Simulation summary

When CsBrCl (C2/m) is calculated with HSE06 hybrid DFT, the maximum phonon frequency at Γ (simulation cell) is 261.4 cm⁻¹.